Calculated properties

Formula & Symmetry & Case & Theory & Remark & Ionisation energy [eV] \\
\hline
ordered TlCl0.5I0.5 & Amm2, #38 & sheet, 2 ML & LDA & doubtful & 5.1 \\
PtSe2 & - & sheet & r²SCAN & - & 6.0 \\